DFT results

Task: estimate the r2SCAN meta-GGA result for O2 Rh1 Sr1 (Cmcm).
Answer: avg. Bader vol. (Sr) 17.0 Å³, avg. Bader vol. (Rh) 16.9 Å³ and avg. Bader vol. (O) 13.3 Å³

Q: What does r2SCAN meta-GGA give for In1 La2 Sc1 (I4/mmm)?
A: The avg. Bader vol. (La) is 28.4 Å³, the avg. Bader vol. (Sc) is 21.2 Å³ and the avg. Bader vol. (In) is 40.1 Å³.